With ωB97X-D3(BJ), we obtain for the product complex of the gas-phase oxygen transfer CoCp(CO) + N2O → CoOCp(CO) + N2 (on the triplet surface) a N-O internuclear distance for the bond broken in going from reactants to products of 3.24 angstrom, a bond order (Mayer) of the N–O bond broken on going from reactants to products of 0.00, a Co–O separation for the bond created by the reaction of 1.66 angstrom and a Mayer bond order (MBO) of the Co–O bond created during the reaction of 1.43.

With ωB97X-D3(BJ), we obtain for gaseous NO⁺ (singlet, cation of: nitric oxide) a N–O distance of 1.056 angstrom.

With ωB97X-D3(BJ), we obtain for the transition state of the gas-phase oxygen transfer Ir(C2H4)Cp + N2O → IrO(C2H4)Cp + N2 (singlet path) (remark: spin-contaminated) a breaking N–O bond length of 1.27 angstrom, a N–O Mayer BO (bond being broken) of 1.23, an incipient Ir–O bond distance of 2.07 angstrom and a Mayer bond order of the forming Ir-O bond of 0.44.

With ωB97X-D3(BJ), we obtain for the transition state of the gas-phase oxygen transfer MoCl4 + N2O → MoOCl4 + N2 (singlet path) (remark: spin-contaminated) a breaking N–O bond length of 1.48 angstrom, a N–O Mayer BO (bond being broken) of 0.71, an incipient Mo–O bond distance of 1.94 angstrom and a Mayer bond order of the forming Mo-O bond of 0.86.

Calculations on gaseous HNO⁺ (doublet, cation of: nitroxyl) with ωB97X-D3(BJ) yield a N–O distance of 1.118 angstrom, a N–H distance of 1.076 angstrom and a H–N–O angle of 124 °.

With ωB97X-D3(BJ), we obtain for the product complex of the gas-phase oxygen transfer RhCl(CO) + N2O → RhOCl(CO) + N2 (on the triplet surface) a N-O internuclear distance for the bond broken in going from reactants to products of 2.77 angstrom, a bond order (Mayer) of the N–O bond broken on going from reactants to products of 0.00, a Rh–O separation for the bond created by the reaction of 1.76 angstrom and a Mayer bond order (MBO) of the Rh–O bond created during the reaction of 1.48.